PET-OMAD-S (machine-learned potential) gives ordered PtGe₀.₅Si₀.₅ (space group Pmn2₁) (remark: without LO-TO splitting) a top zone-centre optical mode of 392 cm⁻¹.